## oxygen–iridium neutral-atom pair in isolation, lowest state identified, atoms colliding head-on, vs. initial relative kinetic energy
scalar-relativistic r2SCAN results
remark: not checked against measurements
internuclear separation at closest approach for E = 300 eV: 0.683 Å
internuclear separation at closest approach for E = 1000 eV: 0.4858 Å
internuclear separation at closest approach for E = 3000 eV: 0.3297 Å

## Si (space group Fd-3m), O on Si's site at the intrinsic stacking fault on (111), net charge 0 e
r2SCAN (VASP) results
remark: not checked against measurements
segregation energy at the site closest to the fault plane (negative = bound): -0.047 eV
change in fault energy per 1% of sites, estimated for a dilute random solid solution: -2.5 mJ/m²